First-principles data

| crystal | system | method | shortest nonbonded distance from adsorbate H to surface S [Å] | largest change in Si-N bond length on adsorption [Å] |
|---|---|---|---|---|
| SiMe2(NMe2)2 adsorbed on a free monolayer of MoS2 | undissociated, 0.72 molecules/nm² | r²SCAN+rVV10 | 2.77 | 0.027 |